Calculated properties

Q: What does r²SCAN+rVV10 give for BaS₃Sn (space group Pnma)?
A: The density is 4.78 g/cm³, the energy above competing phases is -18 meV/atom and the cohesive energy is 4.33 eV/atom.
In the lab, BaS3Sn (monoclinic) shows a density of 4.14 g/cm³ (experimental).

Task: estimate the OFR2 result for CoFe₂Ru (space group Fm3̄m).
Answer: density 9.27 g/cm³ and states at Fermi level 0.45 per eV per atom

Task: estimate the r²SCAN result for Hf₅LiO₃₉ScZr₁₄ (space group P1).
Answer: density 6.71 g/cm³, energy above competing phases 37 meV/atom and cohesive energy 7.46 eV/atom

Q: What does r²SCAN give for Ag₂CuO₄P (space group P1)?
A: The density is 6.10 g/cm³, the energy above competing phases is 67 meV/atom and the cohesive energy is 4.30 eV/atom.

Task: estimate the r²SCAN result for Be9Sc2N8 (space group P63/mmc).
Answer: density 3.18 g/cm³, energy above competing phases 82 meV/atom and cohesive energy 5.58 eV/atom

Q: What does r²SCAN give for Cu₂Ir₃Pt₁₉Si₁₂ (space group P4̄2m)?
A: The density is 14.47 g/cm³, the energy above competing phases is 20 meV/atom and the states at Fermi level is 0.26 per eV per atom.

Task: estimate the r²SCAN+rVV10 result for CsO₁₀Y₁₀ (space group P4/nmm).
Answer: density 3.97 g/cm³, energy above competing phases 77 meV/atom, cohesive energy 6.50 eV/atom and states at Fermi level 0.33 per eV per atom

Task: estimate the r²SCAN result for In₂NV₂ (space group R3̄m).
Answer: density 7.19 g/cm³, energy above competing phases 94 meV/atom, cohesive energy 4.35 eV/atom and states at Fermi level 0.25 per eV per atom

Task: estimate the r²SCAN+rVV10 result for Li₂Mo₆S₂Se₆Sr (space group P1).
Answer: density 6.09 g/cm³, energy above competing phases 16 meV/atom and cohesive energy 4.73 eV/atom

Q: What does r²SCAN give for Ge₂KO₇Ta (space group P3̄1c)?
A: The density is 4.50 g/cm³, the energy above competing phases is 42 meV/atom and the cohesive energy is 5.60 eV/atom.

Q: What does r²SCAN give for germanium(IV) selenide (space group P4₂/nmc)?
A: The density is 3.93 g/cm³, the energy above competing phases is 38 meV/atom and the cohesive energy is 3.25 eV/atom.
Experiment gives GeSe2 (amorphous) a density of 4.16 g/cm³ (293 K). Experiment gives GeSe2 (phase not stated) a cohesive energy of 3.14 eV per atom (heats of formation).

Q: What does r²SCAN+rVV10 give for HgSnAs2 (space group P-4m2)?
A: The density is 6.94 g/cm³, the energy above competing phases is 40 meV/atom, the cohesive energy is 2.60 eV/atom and the states at Fermi level is 0.05 per eV per atom.

Task: estimate the r²SCAN result for CaNd₂Pt₂ (space group R3̄).
Answer: density 9.19 g/cm³, energy above competing phases 3 meV/atom and states at Fermi level 0.69 per eV per atom

Task: estimate the r²SCAN result for Zr3Pt3Sb4 (space group I-43d).
Answer: density 10.60 g/cm³, energy above competing phases 64 meV/atom and cohesive energy 5.34 eV/atom

Q: What does r²SCAN give for BiK₃O₃ (space group I4̄3m)?
A: The density is 4.07 g/cm³, the energy above competing phases is -86 meV/atom and the cohesive energy is 3.43 eV/atom.

Task: estimate the r²SCAN result for Co4GeB (space group Pnma) (no spin).
Answer: density 8.94 g/cm³, cohesive energy 4.73 eV/atom and states at Fermi level 1.574 per eV per atom